Simulation summary

rorisite (CaClF) (space group P4/nmm)
functional: DFT-HSE06
computed bandgap: 7.26 eV